Relaxed structures from a DFT study of an O vacancy holding one H in amorphous In-Al-Zn oxide (In:Al:Zn = 3:1:2)

They can include metastable forms and reference structures, such as a clean host or a free molecule. Learned potentials proposed many of the starting structures, and made any amorphous part.

A periodic cell (Al11HIn33O87Zn22, charge +1), relaxed in r2SCAN:
154
Lattice="12.4823 0 0 0 12.4823 0 0 0 12.4823" pbc="T T T"
O 0.761 0.574 0.05
O 9.716 1.352 0.051
O 0.123 3.082 0.15
O 2.139 5.541 0.324
Al 7.403 8.669 0.258
In 4.373 9.77 0.361
In 12.202 5.114 0.479
O 7.071 6.971 0.458
O 2.958 2.281 0.572
In 0.508 11.119 0.635
In 8.992 6.005 0.681
O 0.585 9.05 0.654
O 10.905 11.318 0.658
In 2.164 7.649 0.77
Al 1.24 1.996 0.929
Zn 10.927 8.852 0.894
Zn 9.02 3.013 0.969
O 11.067 6.844 0.983
O 6.295 9.802 1.027
O 3.397 11.495 0.965
O 7.279 1.797 1.055
Zn 6.452 3.683 1.073
O 8.868 8.972 1.158
O 10.401 4.29 1.346
Al 10.027 0.17 1.383
In 4.615 0.842 1.444
In 3.496 4.214 1.397
O 5.013 2.839 2.206
O 3.161 8.889 2.225
Zn 7.153 10.952 2.266
O 10.922 1.273 2.406
O 8.744 12.048 2.445
O 0.27 5.086 2.571
O 0.977 2.157 2.674
O 7.93 3.686 2.693
O 8.885 6.774 2.778
O 0.697 11.253 2.784
Al 9.016 8.562 2.852
In 2.774 10.986 2.905
O 6.027 12.45 2.876
In 11.444 3.352 2.965
O 10.794 8.748 3.025
In 7.586 1.577 3.129
In 11.114 6.554 3.1
O 3.404 0.473 3.241
O 3.354 4.831 3.322
In 12.185 0.479 3.849
Zn 12.11 9.862 3.811
O 8.073 9.647 3.894
Zn 2.293 1.888 4.009
Zn 4.963 3.624 4.013
Zn 3.752 8.491 4.013
In 8.145 5.185 4.147
O 10.449 4.892 4.239
In 1.634 5.452 4.163
O 5.987 5.118 4.607
O 0.04 6.925 4.627
In 9.056 11.511 4.61
In 4.931 0.548 4.683
O 6.312 2.139 4.748
O 11.131 11.341 4.721
O 8.777 1.071 4.759
O 11.573 2.341 4.813
O 3.405 10.416 4.805
O 3.716 2.385 5.127
O 2.673 7.205 5.064
O 5.285 8.276 5.153
O 1.228 0.676 5.33
Zn 7.276 8.459 5.353
O 0.792 9.63 5.406
O 8.268 6.812 5.51
Al 1.124 7.915 5.631
Zn 9.841 2.334 5.717
O 0.842 4.407 5.777
Zn 11.533 5.235 5.804
In 4.872 6.319 5.847
O 8.441 3.822 5.909
Zn 1.842 11.347 5.875
O 5.725 11.727 6.015
Al 7.055 2.767 6.201
In 0.442 2.455 6.451
In 4.704 9.978 6.547
Zn 11.516 10.533 6.505
O 9.006 11.286 6.686
Zn 3.802 3.276 6.793
O 10.75 8.845 6.89
O 3.531 5.186 7.127
O 6.97 9.452 7.062
O 0.718 7.254 7.204
O 5.725 3.251 7.252
In 8.378 5.722 7.286
O 10.946 2 7.403
O 10.695 5.866 7.434
O 7.665 1.604 7.465
O 6.172 6.166 7.521
Zn 8.998 9.454 7.517
O 3.054 11.358 7.464
In 7.187 11.984 7.455
Al 11.497 7.486 7.65
O 0.172 11.556 7.652
O 2.235 2.317 7.761
Zn 1.732 5.682 7.808
Zn 3.327 0.702 8.086
O 4.459 8.595 8.073
Zn 11.717 0.479 8.49
O 5.243 0.823 8.534
O 0.495 4.274 8.515
O 8.494 7.557 8.465
Zn 1.578 10.601 8.533
In 6.442 8.017 8.578
Al 6.241 2.311 8.742
O 8.266 4.217 8.709
In 9.304 2.279 8.811
In 4.797 5.256 8.911
Al 1.401 2.952 9.24
O 6.646 11.18 9.325
O 11.479 7.487 9.4
O 1.779 9.034 9.434
O 9.329 10.135 9.422
In 11.267 5.226 9.543
O 5.201 3.408 9.745
O 2.829 6.148 9.668
O 0.399 1.615 9.781
O 10.4 0.556 9.919
O 7.537 1.951 9.994
In 3.614 8.212 9.986
O 3.088 0.706 10.142
O 5.459 6.877 10.105
In 9.499 7.986 10.24
In 4.865 11.978 10.187
O 10.37 3.455 10.26
Al 7.849 10.467 10.326
O 2.375 3.636 10.525
Zn 8.417 4.487 10.57
Zn 1.387 0.11 10.7
In 0.243 8.693 10.757
O 4.268 10.135 10.802
O 0.244 11.001 10.845
Al 1.966 5.312 10.971
O 0.223 5.494 11.006
O 9.598 6.062 11.02
O 7.535 8.871 10.982
In 10.494 11.197 10.986
In 4.044 2.506 11.182
In 11.386 1.972 11.335
H 1.5 7.505 11.416
O 10.793 9.113 11.456
O 8.353 11.501 11.628
In 7.607 0.926 11.736
O 5.343 0.824 11.843
Zn 5.514 6.343 12.001
O 3.977 7.794 12.204
O 7.934 4.302 12.383
O 4.933 4.501 12.416

A periodic cell (Al11HIn33O87Zn22, charge +1), relaxed in HSE06:
154
Lattice="12.4823 0 0 0 12.4823 0 0 0 12.4823" pbc="T T T"
O 0.908 0.506 0.121
O 9.7 1.387 0.053
O 0.12 3.027 0.139
O 2.145 5.557 0.33
Al 7.45 8.678 0.258
O 7.114 6.985 0.438
In 4.435 9.76 0.353
In 12.223 5.068 0.505
O 2.968 2.321 0.561
O 0.576 9.05 0.638
In 0.435 11.104 0.642
O 10.873 11.371 0.624
In 9.011 6.004 0.674
In 2.168 7.668 0.735
Al 1.262 1.982 0.938
Zn 10.942 8.769 0.87
Zn 9.015 3.026 1.001
O 11.071 6.791 0.994
O 6.336 9.778 1.048
O 3.567 11.494 1.003
O 7.264 1.789 1.062
Zn 6.458 3.696 1.073
O 8.912 8.958 1.159
Al 10.006 0.2 1.376
In 3.514 4.226 1.389
O 10.429 4.265 1.371
In 4.664 0.852 1.452
O 5.014 2.83 2.207
O 3.156 8.882 2.196
Zn 7.16 10.953 2.285
O 10.936 1.266 2.396
O 8.75 12.051 2.444
O 0.27 5.07 2.585
O 0.982 2.158 2.675
O 7.928 3.676 2.705
O 8.894 6.757 2.781
Al 9.044 8.544 2.849
O 0.722 11.231 2.775
In 2.805 10.986 2.867
O 6.051 12.461 2.905
In 11.457 3.334 2.989
O 10.82 8.704 3.02
In 7.572 1.585 3.141
In 11.105 6.513 3.109
O 3.429 0.461 3.249
O 3.328 4.797 3.315
In 12.189 0.456 3.823
Zn 12.118 9.85 3.795
O 8.101 9.633 3.884
Zn 2.304 1.862 4.004
Zn 4.943 3.614 4.013
Zn 3.715 8.461 4.002
In 8.147 5.167 4.158
In 1.626 5.421 4.174
O 10.445 4.862 4.25
O 5.984 5.097 4.616
In 9.069 11.511 4.593
In 4.941 0.561 4.689
O 8.766 1.056 4.745
O 0.003 6.876 4.661
O 11.134 11.328 4.701
O 6.31 2.142 4.768
O 11.555 2.288 4.805
O 3.402 10.382 4.77
O 2.628 7.181 5.034
O 3.711 2.374 5.147
O 5.258 8.242 5.149
O 1.218 0.651 5.304
Zn 7.263 8.444 5.324
O 0.78 9.605 5.404
O 8.243 6.786 5.511
Al 1.096 7.888 5.625
Zn 9.822 2.317 5.712
O 0.819 4.34 5.74
Zn 11.541 5.236 5.818
Zn 1.868 11.325 5.822
O 8.431 3.817 5.918
In 4.899 6.295 5.859
O 5.682 11.737 6.038
Al 7.032 2.791 6.219
In 0.43 2.408 6.419
In 4.703 9.963 6.522
Zn 11.546 10.516 6.487
O 8.957 11.289 6.655
Zn 3.77 3.288 6.804
O 10.743 8.851 6.902
O 6.956 9.427 7.032
O 3.539 5.205 7.148
O 0.716 7.27 7.216
O 5.703 3.258 7.274
In 8.385 5.736 7.294
O 10.942 2.008 7.407
O 10.692 5.878 7.447
O 3.039 11.355 7.426
In 7.172 12.006 7.434
O 7.648 1.613 7.468
O 6.17 6.159 7.535
Zn 8.987 9.476 7.511
Al 11.49 7.494 7.655
O 0.14 11.554 7.675
O 2.188 2.311 7.762
Zn 1.761 5.746 7.887
Zn 3.302 0.69 8.092
O 4.46 8.619 8.073
Zn 11.701 0.489 8.509
O 0.503 4.334 8.541
O 8.482 7.569 8.471
In 6.433 8.016 8.548
Zn 1.578 10.594 8.491
O 5.219 0.843 8.556
O 8.253 4.234 8.703
Al 6.222 2.323 8.759
In 9.286 2.31 8.793
In 4.804 5.261 8.93
Al 1.369 2.978 9.235
O 6.651 11.196 9.294
O 11.487 7.502 9.404
O 9.326 10.155 9.418
O 1.8 9.078 9.476
In 11.28 5.261 9.559
O 2.831 6.166 9.693
O 0.382 1.64 9.807
O 5.18 3.418 9.773
O 10.381 0.584 9.932
O 7.536 1.975 9.99
In 3.631 8.241 9.985
O 3.076 0.673 10.136
O 5.459 6.897 10.092
O 10.363 3.486 10.226
In 9.496 8.007 10.228
In 4.88 11.986 10.189
Al 7.843 10.488 10.31
O 2.372 3.643 10.511
Zn 8.436 4.508 10.568
Zn 1.362 0.131 10.731
In 0.238 8.733 10.751
O 4.329 10.142 10.806
O 0.202 11.022 10.855
Al 1.96 5.315 10.982
O 0.218 5.467 11.042
O 9.602 6.09 11.01
O 7.561 8.899 10.989
In 10.471 11.212 10.979
In 3.997 2.46 11.15
In 11.339 2.015 11.314
H 1.465 7.5 11.405
O 10.787 9.125 11.445
O 8.329 11.539 11.6
In 7.602 0.961 11.731
O 5.341 0.847 11.825
Zn 5.531 6.382 12.003
O 3.973 7.82 12.184
O 7.967 4.31 12.391
O 4.971 4.567 12.472
